Calculated properties

crystal, symmetry, case, functional, remark, result
pristine aluminum (111) substrate, -, "C atom (in C2H4; bonded to 2 H and C, and to Al of the surface; one of 2 alike) of the adsorbed product of the step Et* → CH2=CH2* + H* (earlier: Et is adsorbed alone), 0.91 nm⁻² coverage", r2SCAN on r2SCAN+rVV10 geometries, the product may have lower forms, "initial-state Bader charge of C (no core hole) -0.61 e; QTAIM charge of C in the presence of the core hole, including the hole's charge -1.30 e; number of electrons gained by the adsorbate on core-hole formation from Bader analysis, which overestimates the charge transfer 0.52"
hydroxylated h-La2O3(0001) with 10.0 OH nm⁻², -, "C atom (in C6H17N2OZr; bonded to 2 H, N and C; one of 2 alike) of the adsorbed product of the step O-Zr(NEtMe)3* + H2O → O-Zr(NEtMe)2(OH)* + HNEtMe (earlier: Zr(NEtMe)4 binds at O-H and loses NEtMe as HNEtMe), 0.83 nm⁻² coverage", r2SCAN on r2SCAN+rVV10 geometries, "one of several forms of this termination; the surface is metastable, as it has a lower form; the product may have lower forms", initial-state Bader charge of C (no core hole) 0.40 e; peak-to-peak variation of the initial-state carbon 1s shift among like atoms 0.16 eV
"bare, unpassivated (100) TiN", -, "C atom (in C4H12NSi; bonded to 2 H, N and C; one of 2 alike) of the adsorbed product of the step SiH2(NEt2)2 → SiH2(NEt2)* + NEt2*, 0.86 nm⁻² coverage", r2SCAN on r2SCAN+rVV10 geometries, the program warned about the relaxation's electronic state; the product may have lower forms; the hole is probably overscreened in this small cell, "QTAIM charge of C in the presence of the core hole, including the hole's charge -0.77 e; number of electrons gained by the adsorbate on core-hole formation from Bader analysis, which overestimates the charge transfer 0.52"
pristine titanium (0001) substrate, -, "C atom (in C2H3O; bonded to O and C, and to 3 Ti of the surface) of reacted acetic acid (split into C2H3O (on Ti) and OH (on Ti)), 0.84 nm⁻² coverage", r2SCAN on r2SCAN+rVV10 geometries, other products may be lower, "initial-state Bader charge of C (no core hole) -0.33 e; QTAIM charge of C in the presence of the core hole, including the hole's charge -0.79 e; number of electrons gained by the adsorbate on core-hole formation from Bader analysis, which overestimates the charge transfer 0.78"
hydroxylated α-Al2O3(0001) slab carrying 15.3 bridging OH groups per square nanometer of surface, -, "C atom (in a molecule with no bond to the surface; bonded to 3 C and Ru; one of 3 alike) of intact adsorbed (2,4-dimethylpentadienyl)(ethylcyclopentadienyl)ruthenium, 0.73 nm⁻² coverage", r2SCAN on r2SCAN+rVV10 geometries, -, "initial-state Bader charge of C (no core hole) -0.06 e; QTAIM charge of C in the presence of the core hole, including the hole's charge -1.18 e; number of electrons gained by the adsorbate on core-hole formation from Bader analysis, which overestimates the charge transfer 0.06; peak-to-peak variation of the initial-state carbon 1s shift among like atoms 0.25 eV"
pristine copper (111) substrate, -, "C atom (bonded to 3 H and C; one of 2 alike) of intact adsorbed AlMe2(OiPr), 0.67 nm⁻² coverage", r2SCAN on r2SCAN+rVV10 geometries, -, "initial-state Bader charge of C (no core hole) 0.00 e; QTAIM charge of C in the presence of the core hole, including the hole's charge -1.11 e; number of electrons gained by the adsorbate on core-hole formation from Bader analysis, which overestimates the charge transfer 0.33"
"bare Ge(100), with buckled dimers (p(2×2))", -, "C atom (in C6H14N; bonded to H, N and 2 C; one of 2 alike) of the adsorbed product of the step SiH3(NiPr2) → SiH3* + NiPr2*, coverage 0.78 per nm²", r2SCAN on r2SCAN+rVV10 geometries, the product may have lower forms, "initial-state Bader charge of C (no core hole) 0.45 e; QTAIM charge of C in the presence of the core hole, including the hole's charge -0.72 e; number of electrons gained by the adsorbate on core-hole formation from Bader analysis, which overestimates the charge transfer 0.21"
"bare NiSi(010), in the setting Pnma, whose b is the shortest axis", -, "C atom (bonded to 3 H and C; one of 3 alike) of intact adsorbed tBuOH, coverage 0.89 per nm²", r2SCAN on r2SCAN+rVV10 geometries, "the thin slab distorts; the surface is metastable, as it has a lower form", initial-state Bader charge of C (no core hole) -0.01 e; peak-to-peak variation of the initial-state carbon 1s shift among like atoms 0.18 eV
bare Si0.5Ge0.5(100) in the p(2×2) buckled-dimer reconstruction, -, "C atom (bonded to 2 H, C and S) of intact adsorbed EtSH, 0.82 nm⁻² coverage", r2SCAN on r2SCAN+rVV10 geometries, "one random arrangement of the alloy; less sure, as electrons probably drifted into a level that the hole pulls down", "QTAIM charge of C in the presence of the core hole, including the hole's charge -1.08 e; number of electrons gained by the adsorbate on core-hole formation from Bader analysis, which overestimates the charge transfer 0.34"
pristine (001) facet of C54-type TiSi2, -, "C atom (in C6H18HfN3; bonded to 3 H and N; C-N 1.45 Å) of reacted HfCp(NMe2)3 (split into C6H18HfN3 (on Si and Ti) and C5H5 (on Ti)), 0.64 nm⁻² coverage", r2SCAN on r2SCAN+rVV10 geometries, "the thin slab distorts; the surface is metastable, as it has a lower form; other products may be lower; the hole is probably overscreened in this small cell; a charge-transfer final state, so the main line may lie higher", "QTAIM charge of C in the presence of the core hole, including the hole's charge -0.77 e; number of electrons gained by the adsorbate on core-hole formation from Bader analysis, which overestimates the charge transfer 0.84"
"hydroxylated wurtzite ZnO(10-10) (OH_t 3.0 nm⁻², OH_br 3.0 nm⁻², H2O 3.0 nm⁻²)", -, "C atom (in C5H7O2; bonded to O and 2 C; one of 2 alike) of reacted acetylacetone (enol) (split into C5H7O2 (on Zn) and H (on O)), 0.75 nm⁻² coverage", r2SCAN on r2SCAN+rVV10 geometries, other products may be lower, initial-state Bader charge of C (no core hole) 0.81 e; peak-to-peak variation of the initial-state carbon 1s shift among like atoms 0.06 eV
β-Si3N4 (0001) surface without adsorbates, -, "C atom (bonded to H, 2 C and Ru; one of 6 alike) of intact adsorbed Ru(EtCp)2, 0.67 nm⁻² coverage", r2SCAN on r2SCAN+rVV10 geometries, "the surface is metastable, as it has a lower form; partly dissociated, with a bond stretched by over 18%", "initial-state Bader charge of C (no core hole) -0.15 e; QTAIM charge of C in the presence of the core hole, including the hole's charge -1.09 e; number of electrons gained by the adsorbate on core-hole formation from Bader analysis, which overestimates the charge transfer 0.37; peak-to-peak variation of the initial-state carbon 1s shift among like atoms 0.62 eV"
non-crystalline Ta2O5 carrying 4.7 OH per nm² of surface, -, "C atom (in C12H29N3Ta; bonded to 2 H, N and C; one of 4 alike) of the adsorbed product of the step O-H* + Ta(NtBu)(NEt2)3 → O-Ta(NtBu)(NEt2)2* + HNEt2, 0.79 nm⁻² coverage", r2SCAN on r2SCAN+rVV10 geometries, "one small patch, and a learned potential made the glass; the surface is metastable, as it has a lower form; the product may have lower forms", "initial-state Bader charge of C (no core hole) 0.50 e; QTAIM charge of C in the presence of the core hole, including the hole's charge -0.72 e; number of electrons gained by the adsorbate on core-hole formation from Bader analysis, which overestimates the charge transfer 0.10; peak-to-peak variation of the initial-state carbon 1s shift among like atoms 0.30 eV"
4H-SiC, "P63mc, no. 186", "B(C)–Be(Si), 4H polytype, -1 charge state, at the C site with 4 Si neighbors at 1.89 Å and the Si site with 4 C neighbors at 1.89–1.90 Å", r2SCAN, -, "C Bader charge (mean of 3 atoms, 2.3 Å from defect centre) -2.75 e; Si Bader charge (mean of 3 atoms, 2.5 Å from defect centre) 2.60 e; Si Bader charge (mean of 2 atoms, 3.2 Å from defect centre) 2.74 e; Si Bader charge (mean of 2 atoms, 3.6 Å from defect centre) 2.73 e; Si Bader charge (mean of 2 atoms, 3.8 Å from defect centre) 2.71 e; C Bader charge (mean of 3 atoms, 4.0 Å from defect centre) -2.70 e"
bare anatase TiO2(101), -, "C atom (bonded to N and 2 C; C-N 1.35 Å, C-C 1.40 to 1.41 Å) of intact adsorbed benzotriazole, coverage 0.86 per nm²", r2SCAN on r2SCAN+rVV10 geometries, -, "initial-state Bader charge of C (no core hole) 0.35 e; QTAIM charge of C in the presence of the core hole, including the hole's charge -0.79 e; number of electrons gained by the adsorbate on core-hole formation from Bader analysis, which overestimates the charge transfer 0.11"
clean monoclinic HfO2(001) surface, -, "C atom (bonded to 2 H, C and Zn, and to Hf of the surface) of intact adsorbed ZnEt2, 0.95 nm⁻² coverage", r2SCAN on r2SCAN+rVV10 geometries, "the surface is metastable, as it has a lower form", "initial-state Bader charge of C (no core hole) -0.51 e; QTAIM charge of C in the presence of the core hole, including the hole's charge -1.25 e; number of electrons gained by the adsorbate on core-hole formation from Bader analysis, which overestimates the charge transfer 0.25"
"bare, unpassivated (110) RuAl", -, "C atom (bonded to H and 2 C, and to Ru of the surface; one of 3 alike) of intact adsorbed CoCp2, 1.00 nm⁻² coverage", r2SCAN on r2SCAN+rVV10 geometries, "partly dissociated, with a bond stretched by over 18%; may be in another magnetic state; at best metastable, as a reacted form is lower", "initial-state Bader charge of C (no core hole) -0.11 e; QTAIM charge of C in the presence of the core hole, including the hole's charge -1.16 e; number of electrons gained by the adsorbate on core-hole formation from Bader analysis, which overestimates the charge transfer 0.91; peak-to-peak variation of the initial-state carbon 1s shift among like atoms 0.27 eV"
"bare cubic TaN(100), distorted", -, "C atom (bonded to H and 2 C; one of 4 alike) of intact adsorbed benzotriazole, coverage 0.65 per nm²", r2SCAN on r2SCAN+rVV10 geometries, "the thin slab distorts; the surface is metastable, as it has a lower form", "initial-state Bader charge of C (no core hole) -0.15 e; QTAIM charge of C in the presence of the core hole, including the hole's charge -1.25 e; number of electrons gained by the adsorbate on core-hole formation from Bader analysis, which overestimates the charge transfer 0.72; peak-to-peak variation of the initial-state carbon 1s shift among like atoms 0.31 eV"
bare Co(0001), -, "C atom (in C2H5; bonded to 3 H and C, and to Co of the surface) of the adsorbed product of the step ZnEt* → Zn* + Et* (earlier: ZnEt2 dissociates at its bond to Et), coverage 1.19 per nm²", r2SCAN on r2SCAN+rVV10 geometries, the product may have lower forms, "initial-state Bader charge of C (no core hole) -0.04 e; QTAIM charge of C in the presence of the core hole, including the hole's charge -1.10 e; number of electrons gained by the adsorbate on core-hole formation from Bader analysis, which overestimates the charge transfer 0.61"
"hydroxylated monoclinic ZrO2(-111), with 4.5 bridging OH per nm²", -, "C atom (in C12H10Co2O6; bonded to H, C and 2 Co) of reacted dicobalt hexacarbonyl tert-butylacetylene (rearranged), coverage 0.75 per nm²", r2SCAN on r2SCAN+rVV10 geometries, other products may be lower, "initial-state Bader charge of C (no core hole) -0.30 e; QTAIM charge of C in the presence of the core hole, including the hole's charge -1.11 e; number of electrons gained by the adsorbate on core-hole formation from Bader analysis, which overestimates the charge transfer 0.19"
Mo(110) with half a monolayer of O adsorbed at three-fold hollows in a (2×1) pattern, -, "C atom (in C12H27HfO3; bonded to 3 H and C; one of 9 alike) of reacted Hf(OtBu)4 (split into C12H27HfO3 (on O) and C4H9O (on Mo)), 0.55 nm⁻² coverage", r2SCAN on r2SCAN+rVV10 geometries, other products may be lower, "initial-state Bader charge of C (no core hole) 0.06 e; QTAIM charge of C in the presence of the core hole, including the hole's charge -1.10 e; number of electrons gained by the adsorbate on core-hole formation from Bader analysis, which overestimates the charge transfer 0.28; peak-to-peak variation of the initial-state carbon 1s shift among like atoms 0.55 eV"
0.25 ML O(fcc)/Ir(111)-(2×2), -, "C atom (in C3CoNO4; bonded to O, and to O and Ir of the surface) of reacted Co(CO)3(NO) (split into C2CoNO3 (on Ir) and CO (on Ir and O)), 0.98 nm⁻² coverage", r2SCAN on r2SCAN+rVV10 geometries, other products may be lower, "initial-state Bader charge of C (no core hole) 1.49 e; QTAIM charge of C in the presence of the core hole, including the hole's charge 0.47 e; number of electrons gained by the adsorbate on core-hole formation from Bader analysis, which overestimates the charge transfer 1.53"
α-cristobalite SiO2(101) with 4.9 OCH3 per nm², -, "surface C atom (bonded to 2 H and O, and to O of the adsorbate; 0.1 Å below the adsorbate-free surface's top heavy atom) beside reacted O2 (turned into HO2 (with H from the slab, on C)), coverage 0.61 per nm²", r2SCAN on r2SCAN+rVV10 geometries, other products may be lower, "initial-state Bader charge of C (no core hole) 1.06 e; QTAIM charge of C in the presence of the core hole, including the hole's charge -0.02 e"